{"compound": "diamond-cubic Ge", "space_group": "Fd-3m", "system": "interstitial Na, charge +1, no free-carrier scattering, 1e20 defects/cm³, 300 K, relaxation-time approximation", "method": "HSE06 (partly with r²SCAN force constants) + T-matrix and Boltzmann transport", "remark": "the same calculation in r2SCAN missed its lab check on dopants that give free carriers", "frequency below which phonons contribute 50% of κ_L [THz]": 1.2, "phonon mean free path ℓ at which the normalised accumulated κ is 50% [nm]": 780}